We ran PET-OMAD-S (machine-learned potential) on AsCa2Cu2Sb in P-6m2 and found that its mean atomic volume is 21.0 Å³/atom.
When Ca2FeO6Zr in Fm-3m is calculated with PET-OMat-S (machine-learned potential), the mean atomic volume is 12.6 Å³/atom.
When Sc3NiAl4 in Im-3m is calculated with DFT-LDA, the mean atomic volume is 16.7 Å³/atom.
When AuInSn in Ima2 is calculated with optPBE-vdW, the mean atomic volume is 24.4 Å³/atom.